DFT results

transition-state theory on ωB97M-V//PBE0-D3(BJ) gives the gas-phase reaction Nb(OMe)5 → NbH(OMe)4 + HCHO (remark: not checked against measurements; the saddle lies below the separated products) a common logarithm of the unimolecular rate coefficient in the high-pressure limit (s⁻¹), 200 °C of -8.0, a common logarithm of the unimolecular rate coefficient in the high-pressure limit (s⁻¹), 300 °C of -4.2 and a common logarithm of the unimolecular rate coefficient in the high-pressure limit (s⁻¹), 400 °C of -1.6.
r²SCAN gives nitrogen-vacancy-assisted migration of nitrogen-site nickel in TiAlN$_2$ (I4$_1$/amd) (an ordered alloy) (remark: not checked against measurements; activation energies built on it missed their lab check) a migration barrier in all three dimensions of 3.69 eV and a maximum saddle-point energy of the dopant-moving jumps, with the lowest dopant–vacancy pair as zero of 1.36 eV.